## Co4GeP3 (P21/m)
HSE06 results
calculated band gap: 0.00 eV

## Fe$_5$Ga$_3$ (Cmmm, no. 65)
r²SCAN results
largest atomic moment: 2.78 μB
magnetisation: 1.50 T
size of the spin polarisation at Fermi level: 12 %
lead of parallel spins over the best other order: 74 meV per magnetic atom

## La2(O2)3 (R-3c), (10-14) surface
r²SCAN results
surface energy: 0.93 J/m²

## Sr$_3$Cu$_2$Mo$_4$O$_{16}$ (P-1, no. 2)
r2SCAN+U results
shear modulus: 28 GPa
Young's modulus: 74 GPa

## SrMgTe$_2$ (P-3m1, no. 164)
r2SCAN+rVV10 results
formation energy: -1.47 eV per atom

## RuIrSb$_2$Te$_2$ (P2$_1$/c, no. 14)
r²SCAN results
formation energy: -0.35 eV per atom

## Ba$_5$Zn$_3$O (P4/mmm, no. 123)
r2SCAN+rVV10 results
bulk modulus: 28 GPa

## (0 0 1) Cu$_2$Au$_5$ surface (C2/c, no. 15)
r²SCAN results
work function: 4.99 eV

## Cs$_2$LaTh$_5$O$_{11}$N (Pm, no. 6)
HSE06 results
calculated band gap with spin-orbit coupling: 3.03 eV
density: 8.40 g/cm³
energy above competing phases: 73 meV/atom

## Ga$_4$V$_7$O$_{16}$ (R-3m, no. 166)
r²SCAN results
remark: the magnetic order is undecided
largest atomic moment: 1.46 μB
magnetisation: 0.00 T
size of the spin polarisation at Fermi level: 0.00 %

## Hg10TiGe4Te20 (I-4)
r2SCAN+rVV10 results
volume: 32.7 Å³ per atom

## ordered FeSn$_{0.0625}$Si$_{0.9375}$O$_3$ (P1, no. 1)
r2SCAN+U results
bulk modulus: 91 GPa

## V$_{17}$S$_{32}$ (C2/m, no. 12)
HSE06 results
calculated band gap: 0.00 eV

## UPt$_7$Ag$_2$ (C2/m, no. 12)
r²SCAN results
density: 18.21 g/cm³
energy above competing phases: 25 meV/atom
cohesive energy: 5.49 eV/atom
states at Fermi level: 0.53 per eV per atom

## NaSrSnSe (F-43m, no. 216)
r²SCAN results
volume: 31.5 Å³ per atom

## MgHfN$_2$ (P-6, no. 174)
r²SCAN results
formation energy: -1.43 eV per atom

## K$_6$FeSi$_8$ (P-1, no. 2)
r²SCAN results
largest atomic moment: 2.93 μB
magnetisation: 0.00 T
lead of parallel spins over the best other order: -12 meV per magnetic atom

## (10-12) CaCuBi surface (P6$_3$/mmc, no. 194)
r2SCAN+rVV10 results
work function: 3.53 eV

## (1 1 0) In$_2$Ga$_{13}$SbO$_{24}$ surface (P1, no. 1)
r²SCAN results
surface energy: 0.60 J/m²

## KTl$_3$Cr$_2$V$_2$Cl$_{10}$F$_2$ (P1, no. 1)
r²SCAN results
volume: 23.9 Å³ per atom

## (0 0 1) Ta$_2$S surface (P4/nmm, no. 129)
vdW-DF3-opt2 results
work function: 4.13 eV

## LaOBr (P4/nmm, no. 129)
r2SCAN+rVV10 results
magnetic moment: 0.00 μB per atom

## (1 0 1) WGe$_2$ surface (I4/mmm, no. 139)
r²SCAN results
work function: 4.93 eV

## ordered In$_{0.75}$Al$_{0.25}$Sb$_{0.5}$As$_{0.5}$ (P222$_1$, no. 17)
HSE06 results
calculated band gap: 0.86 eV